formula; system; method; remark; transition-state level on the energy profile, with the gas-phase reactant as zero [eV]
N2H4* → NH2NH* + H* on Mo(110) precovered with 2.7 CH2CHCH2/nm²; 1.12 nm² cell; RPBE//rev-vdW-DF2; any barrier to entering the layer is left out; 0.40